Calculated properties

DFT (PBEsol) predicts that tetragonal Cd₂PbS₂Te (I4̄m2) (lattice parameters set to Cd₂HgS₂Te values) (remark: without LO-TO splitting) has a highest optical phonon frequency at Γ of 283 cm⁻¹.
DFT (PBEsol) gives orthorhombic ScSn (Cmcm) (remark: without LO-TO splitting) a highest optical phonon frequency at Γ of 231 cm⁻¹.